Relaxed structures from a DFT study of Sc on Si's site at the C core of the 30° Shockley partial in SiC (F-43m)

They can include metastable forms and reference structures, such as a clean host or a free molecule. Learned potentials proposed many of the starting structures, and made any amorphous part.

The defect in the dipole's cell (C288ScSi287, charge -1), relaxed in r2SCAN:
576
Lattice="16.4965 -15.1155 0.7512 15.6266 15.1155 -0.6638 0 0 12.3218" pbc="T T T"
C 9.605 7.231 -0.273
Si 20.325 5.332 -0.164
C 20.285 7.189 -0.168
Si 11.401 7.853 -0.188
Si 22.04 7.852 -0.214
C 11.42 9.748 -0.167
C 16.85 2.192 -0.054
Si 13.273 2.828 -0.092
Si 18.612 2.824 -0.079
C 13.221 4.713 -0.142
C 18.56 4.7 -0.122
Si 15.001 5.337 -0.121
C 14.979 7.223 -0.131
Si 16.759 7.849 -0.126
C 16.756 9.735 -0.101
Si 13.216 10.37 -0.106
Si 18.534 10.357 -0.116
C 18.566 12.246 -0.069
Si 11.673 0.308 0.039
Si 16.935 0.309 0.031
C 13.267 12.261 -0.037
Si 15.068 12.897 -0.017
C 9.987 -0.346 0.112
Si 9.998 -2.247 0.228
Si 20.634 -2.186 0.179
C 22.521 -5.331 0.318
Sc 8.232 -4.923 0.32
C 24.322 -2.759 0.334
Si 24.315 -4.68 0.388
C 8.304 -2.88 0.367
C 6.212 -5.458 0.487
Si 4.709 -2.236 0.552
Si 26.15 -2.173 0.653
C 4.73 -0.334 0.658
Si 3.047 0.318 0.745
C 31.683 -0.322 0.844
Si 29.93 0.317 0.896
C 3.234 2.212 0.914
C 26.304 -0.286 0.954
Si 5.055 2.825 0.976
Si 26.525 2.895 1.135
C 5.097 4.719 1.058
C 26.548 4.763 1.167
Si 6.903 5.321 1.189
Si 8.707 7.874 1.241
C 7.353 -0.477 1.267
C 8.784 2.15 1.316
C 24.753 2.348 1.257
C 10.523 4.704 1.328
Si 22.994 5.395 1.289
C 22.98 7.26 1.299
Si 10.564 2.81 1.382
Si 21.272 2.847 1.403
C 15.898 4.708 1.428
C 21.234 4.726 1.367
Si 12.311 5.334 1.381
Si 17.672 5.336 1.418
C 12.3 7.226 1.366
C 17.643 7.218 1.411
Si 19.416 7.85 1.385
Si 14.087 7.851 1.407
C 14.098 9.741 1.434
C 19.377 9.73 1.431
C 23.089 -0.309 1.492
C 14.18 2.196 1.473
C 19.515 2.204 1.466
Si 15.949 2.824 1.474
Si 15.884 10.367 1.452
C 15.93 12.259 1.511
Si 17.721 12.893 1.499
C 12.53 -0.323 1.618
C 17.847 -0.318 1.584
Si 8.999 0.268 1.565
Si 14.28 0.309 1.582
Si 19.601 0.321 1.552
Si 24.729 0.53 1.592
C 14.403 -12.904 1.691
Si 16.186 -12.272 1.671
C 16.234 -10.382 1.729
Si 18.019 -9.754 1.742
Si 16.224 -4.719 1.737
C 16.178 -2.833 1.688
Si 12.613 -2.211 1.707
Si 17.944 -2.202 1.684
Si 12.692 -9.735 1.777
C 12.695 -7.857 1.794
C 18.035 -7.864 1.764
Si 14.467 -7.23 1.764
Si 19.821 -7.237 1.8
C 14.456 -5.347 1.75
C 19.815 -5.345 1.781
Si 10.898 -4.738 1.838
Si 21.599 -4.711 1.829
C 10.869 -2.85 1.785
C 21.559 -2.822 1.764
Si 7.366 -2.301 1.837
Si 23.335 -2.157 1.786
C 23.415 -7.883 1.919
Si 9.15 -7.244 1.927
C 25.219 -5.329 1.965
Si 5.524 -4.774 2.025
C 5.584 -2.892 2.043
C 9.216 -5.423 2.082
Si 27.024 -4.726 2.112
Si 5.794 0.281 2.113
C 27.066 -2.834 2.188
Si 28.884 -2.217 2.263
C 2.188 -0.326 2.278
Si 0.443 0.314 2.327
C 29.031 -0.323 2.415
Si 27.298 0.323 2.503
C 5.983 2.163 2.507
C 27.38 2.222 2.644
Si 25.668 5.375 2.738
Si 7.814 2.745 2.779
Si 23.891 2.949 2.826
C 7.811 4.667 2.766
C 23.878 4.798 2.817
Si 9.604 5.321 2.841
C 9.605 7.23 2.809
C 22.164 2.223 2.943
C 13.216 4.706 2.939
Si 20.342 5.352 2.914
C 20.319 7.231 2.911
Si 11.4 7.855 2.893
Si 22.092 7.875 2.855
C 11.416 9.751 2.914
Si 22.225 0.333 3.042
C 11.481 2.184 2.966
C 16.856 2.198 3.025
Si 13.263 2.818 2.991
Si 18.619 2.832 3.001
C 18.572 4.715 2.957
Si 14.998 5.334 2.96
C 14.979 7.222 2.951
Si 16.76 7.851 2.956
C 16.754 9.739 2.988
Si 13.212 10.371 2.976
Si 18.532 10.366 2.972
C 13.258 12.263 3.047
C 18.593 12.26 3.013
C 15.195 -0.32 3.128
C 20.488 -0.31 3.12
Si 11.582 0.299 3.13
Si 16.946 0.312 3.11
Si 15.057 12.897 3.065
C 17.059 -12.905 3.201
Si 18.856 -12.275 3.213
C 13.522 -2.84 3.246
C 18.858 -2.831 3.249
Si 15.276 -2.206 3.216
C 9.79 -0.343 3.213
Si 13.531 -12.266 3.251
C 13.571 -10.378 3.301
C 18.906 -10.383 3.283
Si 20.702 -9.761 3.339
Si 15.349 -9.749 3.279
C 15.36 -7.862 3.299
Si 17.139 -7.234 3.3
C 17.128 -5.347 3.286
Si 13.57 -4.725 3.299
Si 18.905 -4.719 3.304
Si 9.944 -2.224 3.309
Si 20.631 -2.193 3.265
C 10.047 -7.894 3.426
C 20.723 -7.863 3.355
Si 11.81 -7.236 3.352
Si 22.516 -7.237 3.431
C 11.824 -5.359 3.353
C 22.523 -5.328 3.398
C 24.332 -2.749 3.411
C 6.446 -5.37 3.543
Si 8.228 -4.742 3.472
Si 24.318 -4.676 3.467
C 8.179 -2.815 3.459
Si 4.767 -2.243 3.624
Si 26.18 -2.185 3.73
C 4.944 -0.345 3.716
Si 3.147 0.303 3.808
C 31.655 -0.323 3.93
C 26.421 -0.319 4.046
Si 29.908 0.317 3.987
Si 24.775 0.527 3.956
C 3.259 2.2 3.988
Si 5.071 2.812 4.049
C 5.103 4.712 4.132
Si 26.542 2.895 4.223
C 24.783 2.34 4.343
C 26.559 4.757 4.253
Si 6.905 5.319 4.266
Si 8.706 7.874 4.321
C 8.748 2.127 4.415
C 10.514 4.693 4.411
C 21.234 4.73 4.447
Si 22.994 5.395 4.375
C 12.297 7.222 4.446
C 22.983 7.258 4.378
C 19.513 2.206 4.547
Si 10.549 2.794 4.47
Si 21.268 2.849 4.485
C 15.901 4.71 4.508
Si 12.307 5.328 4.463
Si 17.676 5.34 4.497
C 17.653 7.222 4.49
Si 14.086 7.849 4.487
Si 19.429 7.851 4.463
C 14.096 9.74 4.515
C 19.418 9.73 4.49
Si 15.881 10.368 4.533
C 23.199 -0.273 4.597
Si 14.283 0.307 4.644
Si 19.59 0.322 4.641
C 14.182 2.195 4.55
Si 15.951 2.825 4.553
C 15.931 12.259 4.586
Si 17.721 12.896 4.571
C 12.533 -0.329 4.665
C 17.84 -0.317 4.669
C 14.396 -12.904 4.773
Si 16.181 -12.271 4.752
C 16.232 -10.381 4.81
Si 18.018 -9.751 4.822
C 18.036 -7.861 4.844
Si 14.473 -7.232 4.847
C 14.466 -5.349 4.838
Si 16.231 -4.719 4.821
C 10.859 -2.862 4.834
C 16.179 -2.834 4.771
C 21.576 -2.808 4.844
Si 12.61 -2.217 4.771
Si 17.943 -2.201 4.767
Si 8.927 0.258 4.82
Si 12.699 -9.738 4.86
C 12.704 -7.861 4.879
Si 19.823 -7.234 4.881
C 19.82 -5.34 4.861
Si 10.892 -4.745 4.88
Si 21.606 -4.703 4.909
Si 23.364 -2.139 4.873
C 23.415 -7.884 4.998
Si 9.141 -7.25 4.961
C 9.125 -5.385 4.978
C 25.217 -5.329 5.045
Si 5.569 -4.768 5.106
Si 7.337 -2.297 5.101
Si 27.021 -4.727 5.198
C 5.573 -2.899 5.154
C 27.06 -2.834 5.282
C 2.2 -0.322 5.323
Si 28.877 -2.211 5.351
Si 0.45 0.315 5.384
Si 5.719 0.29 5.367
C 29.007 -0.318 5.518
Si 27.252 0.332 5.604
C 5.954 2.18 5.604
C 7.338 -0.488 5.683
C 27.382 2.22 5.731
C 7.805 4.674 5.848
Si 25.663 5.382 5.809
Si 7.796 2.758 5.871
Si 23.897 2.908 5.895
C 23.883 4.778 5.892
Si 9.602 5.322 5.922
C 9.604 7.23 5.889
Si 22.094 7.864 5.937
C 11.498 2.185 6.044
C 22.162 2.226 6.017
C 13.22 4.71 6.019
C 18.571 4.715 6.038
Si 15.001 5.337 6.04
Si 20.341 5.35 5.996
C 14.982 7.224 6.03
C 20.32 7.227 5.992
Si 11.4 7.853 5.973
Si 16.764 7.851 6.035
C 11.417 9.748 5.994
Si 18.546 10.362 6.043
Si 22.259 0.346 6.105
C 16.854 2.197 6.107
Si 13.27 2.824 6.069
Si 18.617 2.832 6.082
C 16.764 9.737 6.06
Si 13.211 10.37 6.055
C 18.566 12.249 6.093
C 13.265 12.261 6.125
Si 15.065 12.898 6.144
C 15.177 -0.32 6.21
C 20.505 -0.303 6.183
Si 11.666 0.297 6.2
Si 16.936 0.312 6.192
C 17.062 -12.904 6.275
Si 13.53 -12.269 6.335
Si 18.86 -12.276 6.288
C 13.507 -2.838 6.324
C 18.863 -2.829 6.328
Si 15.268 -2.206 6.296
Si 20.635 -2.186 6.34
C 9.974 -0.364 6.274
C 13.575 -10.382 6.383
C 18.908 -10.384 6.358
Si 15.351 -9.751 6.361
Si 20.704 -9.766 6.416
C 15.366 -7.864 6.38
C 20.723 -7.867 6.434
Si 11.805 -7.235 6.426
Si 17.142 -7.234 6.381
C 11.79 -5.356 6.415
C 17.136 -5.347 6.366
Si 13.557 -4.724 6.37
Si 18.911 -4.717 6.384
Si 9.988 -2.258 6.387
C 10.033 -7.863 6.486
Si 22.516 -7.24 6.511
C 22.521 -5.332 6.479
Si 8.255 -4.817 6.52
Si 24.314 -4.68 6.549
C 8.271 -2.993 6.521
C 24.322 -2.76 6.495
C 6.458 -5.388 6.621
Si 4.706 -2.235 6.711
Si 26.149 -2.174 6.815
C 4.734 -0.336 6.82
Si 3.048 0.319 6.906
C 31.682 -0.321 7.005
C 26.304 -0.287 7.116
Si 29.929 0.316 7.057
C 3.236 2.212 7.075
Si 5.058 2.82 7.136
C 5.098 4.715 7.219
Si 26.528 2.886 7.294
C 26.555 4.749 7.322
C 7.367 -0.5 7.421
C 24.753 2.347 7.418
Si 6.903 5.32 7.35
Si 22.997 5.393 7.45
Si 8.706 7.873 7.402
C 8.784 2.146 7.477
Si 10.563 2.808 7.545
C 10.522 4.702 7.489
C 21.236 4.73 7.528
Si 12.311 5.333 7.542
C 12.299 7.225 7.526
C 22.986 7.258 7.459
Si 19.432 7.853 7.544
C 14.18 2.195 7.633
C 19.517 2.206 7.627
Si 15.951 2.826 7.635
Si 21.273 2.849 7.563
C 15.901 4.711 7.588
Si 17.677 5.341 7.579
C 17.654 7.224 7.57
Si 14.087 7.851 7.567
C 14.096 9.741 7.592
C 19.425 9.733 7.564
Si 15.881 10.369 7.607
C 17.848 -0.316 7.744
C 23.089 -0.309 7.653
Si 9.001 0.266 7.732
Si 14.279 0.309 7.743
Si 19.602 0.322 7.712
C 15.929 12.26 7.67
Si 17.719 12.895 7.659
Si 16.186 -12.272 7.833
C 16.18 -2.833 7.847
Si 17.946 -2.201 7.844
C 12.526 -0.325 7.778
Si 24.729 0.529 7.754
C 14.403 -12.904 7.854
C 16.234 -10.383 7.891
Si 18.019 -9.755 7.903
Si 12.696 -9.741 7.936
C 12.704 -7.864 7.949
C 18.036 -7.864 7.926
Si 14.474 -7.232 7.921
C 14.47 -5.349 7.903
C 19.815 -5.345 7.942
Si 16.233 -4.719 7.894
C 10.86 -2.856 7.937
C 21.559 -2.822 7.925
Si 12.612 -2.213 7.865
Si 23.335 -2.157 7.947
Si 9.145 -7.25 8.048
Si 19.821 -7.237 7.961
C 9.132 -5.384 8.028
Si 10.898 -4.742 7.966
Si 21.6 -4.711 7.991
Si 7.361 -2.305 8.003
C 23.414 -7.884 8.08
C 25.218 -5.329 8.126
Si 5.577 -4.762 8.181
C 5.588 -2.889 8.202
Si 27.023 -4.726 8.274
C 27.065 -2.834 8.35
Si 5.797 0.272 8.276
Si 28.883 -2.216 8.424
C 2.187 -0.324 8.438
Si 0.442 0.315 8.488
C 29.031 -0.323 8.576
Si 27.298 0.323 8.666
C 5.988 2.156 8.667
C 27.38 2.222 8.807
Si 7.816 2.745 8.942
C 7.811 4.666 8.927
Si 25.671 5.37 8.88
Si 23.891 2.951 8.988
C 23.878 4.8 8.978
Si 9.605 5.321 9.002
C 9.605 7.23 8.969
Si 22.098 7.877 9.021
C 11.482 2.185 9.127
C 22.164 2.224 9.103
C 13.216 4.707 9.1
C 18.573 4.716 9.118
Si 14.999 5.335 9.121
Si 20.344 5.354 9.077
C 14.98 7.222 9.109
C 20.322 7.233 9.073
Si 11.4 7.854 9.053
Si 16.761 7.852 9.113
C 16.757 9.74 9.132
C 11.416 9.751 9.075
Si 13.212 10.371 9.136
Si 18.536 10.366 9.113
Si 22.225 0.334 9.203
C 16.857 2.199 9.186
Si 13.264 2.819 9.152
Si 18.62 2.833 9.162
C 13.258 12.263 9.208
C 18.596 12.26 9.169
Si 15.057 12.897 9.226
C 15.196 -0.318 9.288
C 20.488 -0.309 9.28
Si 11.584 0.3 9.294
Si 16.947 0.314 9.27
C 17.059 -12.904 9.362
Si 13.53 -12.266 9.413
Si 18.856 -12.275 9.374
C 18.906 -10.383 9.444
Si 15.348 -9.749 9.441
C 17.128 -5.346 9.448
Si 13.578 -4.724 9.439
C 13.523 -2.838 9.402
C 18.858 -2.831 9.41
Si 15.277 -2.204 9.375
Si 20.631 -2.193 9.426
C 9.793 -0.342 9.375
C 13.57 -10.378 9.463
Si 20.702 -9.761 9.499
C 10.054 -7.901 9.541
C 15.36 -7.862 9.461
C 20.722 -7.863 9.516
Si 11.815 -7.237 9.498
Si 17.139 -7.234 9.462
C 11.838 -5.359 9.47
Si 18.905 -4.718 9.465
Si 9.949 -2.223 9.475
Si 22.516 -7.238 9.592
C 22.523 -5.328 9.56
Si 8.247 -4.746 9.575
Si 24.317 -4.676 9.628
C 8.185 -2.818 9.606
C 24.331 -2.749 9.572
C 6.459 -5.368 9.709
Si 4.77 -2.244 9.791
Si 26.179 -2.185 9.892
C 4.943 -0.346 9.875
Si 3.146 0.303 9.968
C 31.654 -0.323 10.091
Si 29.908 0.318 10.148
Si 24.775 0.528 10.118
C 3.259 2.2 10.149
C 26.42 -0.319 10.208
Si 5.071 2.813 10.209
C 5.103 4.713 10.291
Si 26.539 2.903 10.384
C 26.554 4.768 10.411
Si 6.905 5.319 10.427
C 24.782 2.342 10.504
Si 22.995 5.404 10.539
C 22.986 7.274 10.546
Si 8.706 7.874 10.482
C 8.75 2.132 10.576
Si 10.551 2.797 10.632
Si 21.269 2.85 10.646
C 10.515 4.695 10.572
C 21.234 4.73 10.608
Si 12.308 5.33 10.623
C 12.298 7.222 10.606
C 17.644 7.218 10.649
Si 14.087 7.849 10.647
Si 19.418 7.847 10.624
C 19.379 9.727 10.628
C 14.183 2.196 10.711
C 19.513 2.205 10.707
Si 15.951 2.824 10.713
C 15.899 4.709 10.668
Si 17.672 5.336 10.659
C 14.098 9.739 10.672
Si 15.885 10.367 10.687
C 15.932 12.258 10.745
Si 17.723 12.894 10.731
C 12.538 -0.324 10.826
C 17.839 -0.317 10.829
C 23.198 -0.272 10.759
Si 14.285 0.309 10.805
Si 19.59 0.321 10.802
C 14.395 -12.903 10.935
Si 16.181 -12.27 10.914
C 9.262 -5.447 10.897
C 16.177 -2.833 10.931
Si 12.615 -2.212 10.93
Si 17.942 -2.202 10.927
C 16.231 -10.381 10.972
Si 18.017 -9.751 10.984
Si 12.695 -9.732 11.021
C 12.697 -7.854 11.038
C 18.035 -7.86 11.006
Si 14.468 -7.229 11.006
Si 19.822 -7.234 11.042
C 14.456 -5.346 10.994
C 19.818 -5.34 11.023
Si 10.923 -4.745 11
Si 16.224 -4.719 10.981
C 10.871 -2.855 10.989
C 21.575 -2.808 11.005
Si 23.364 -2.139 11.034
Si 8.929 0.263 10.987
Si 9.167 -7.254 11.076
Si 21.605 -4.703 11.071
C 23.415 -7.884 11.158
C 25.217 -5.329 11.207
Si 5.527 -4.777 11.277
C 5.577 -2.9 11.316
Si 7.348 -2.29 11.269
Si 27.022 -4.727 11.359
C 27.06 -2.835 11.443
Si 28.877 -2.21 11.513
C 2.199 -0.323 11.482
Si 0.45 0.314 11.544
Si 5.714 0.3 11.529
C 29.006 -0.317 11.679
C 7.331 -0.463 11.838
Si 27.252 0.336 11.765
C 5.949 2.189 11.765
C 27.38 2.227 11.893
Si 7.795 2.76 12.032
C 7.806 4.676 12.009
Si 25.657 5.397 11.972
Si 23.897 2.912 12.056
C 23.881 4.781 12.053
Si 9.602 5.323 12.083
C 11.504 2.194 12.205
C 22.161 2.226 12.178
C 20.505 -0.303 12.344
Si 22.259 0.346 12.266
C 17.062 -12.905 12.436
Si 18.86 -12.276 12.448
C 15.176 -0.32 12.371
Si 13.529 -12.266 12.497
C 13.57 -10.377 12.544
C 18.908 -10.383 12.519
Si 15.348 -9.749 12.522
C 15.36 -7.862 12.542
Si 17.138 -7.234 12.543
C 17.129 -5.346 12.528
Si 13.548 -4.72 12.534
Si 18.906 -4.717 12.545
C 13.507 -2.835 12.486
C 18.861 -2.829 12.489
Si 15.267 -2.206 12.457
Si 20.704 -9.765 12.576
C 20.723 -7.866 12.594
C 10.024 -7.844 12.649
Si 11.798 -7.223 12.589
C 11.781 -5.347 12.579
Si 22.516 -7.24 12.672
